[DFT (PBE)] Fe4CoPtNi4 in Pm, +1.5% biaxial strain in the (001) plane: density of states within about 0.2 eV of the Fermi level = 0.837 states/eV per atom, spin polarisation near the Fermi level = -58.10 %, largest spin moment on one atom = 2.841 μB, energy relative to the unstrained cell = 6.171 meV/atom, mean in-plane stress, positive in tension = 5.395 GPa